Formula & Symmetry & Theory & net spin moment [μB/atom] \\
\hline
Mn2ZnAs4 & Fd-3m & r2SCAN & 0.79 \\